1. Nb-Mo compound NbMo in Pm-3m, no. 221: r2SCAN square root of the Fermi-surface average of v_F² 9.02 10⁵ m/s, ωp,a 8.41 eV, plasma frequency along the b axis 8.41 eV, c-axis plasma frequency 8.41 eV
2. SnZn2SiP4 in I-4, no. 82: HSE06 magnetization M 0.0 μB per atom